Calculated properties

At the r2SCAN level, cubic Zn6ZrO8 in Fm-3m shows a lowest optical phonon at the zone centre (negative if imaginary) of 43.65 cm⁻¹, a mean electronic relative permittivity of 4.578, a long-wavelength refractive index (mean over directions) of 2.140 and a birefringence (extraordinary less ordinary index) of 0.000.
At the SevenNet-l3i5 (machine-learned potential) level, L12 CrNi3 in Pm-3m (+2% uniaxial strain along [001]) shows an energy relative to the unstrained cell of 2.120 meV/atom and a uniaxial stress, positive in tension of 3.106 GPa.
According to HSE06, SrAg2 in C2/m has a theoretical band gap of 0.00 eV.
At the Stillinger-Weber (force field) level, trigonal ordered Cd0.25Zn0.75Se0.75Te0.25 in P3m1 (+1.5% uniaxial strain along [11-20], other dimensions held) (remark: without LO-TO splitting) shows a top optical phonon of 318 cm⁻¹.
At the PBEsol level, rock-salt ScS in Fm-3m (+1.2% uniaxial strain along [110]) (remark: without LO-TO splitting) shows a top optical phonon of 327 cm⁻¹.
At the HSE03+SOC level, tetragonal AgCuZnSiTe4 in I-4 shows an elastic constant C13 of 38.59 GPa, an elastic constant C33 of 65.44 GPa, an elastic constant C44 of 27.89 GPa, a Poisson's ratio (Hill average) of 0.309, a longitudinal speed of sound in a polycrystal of 3.666 km/s and a transverse speed of sound in a polycrystal of 1.929 km/s.
According to PBEsol, ZnAlAsSe in R3m has a theoretical band gap of 1.34 eV.
At the PET-OMat-S (machine-learned potential) level, Nb5Hf in C2/m (-1% uniaxial strain along [100]) (remark: without LO-TO splitting) shows a top optical phonon of 189 cm⁻¹.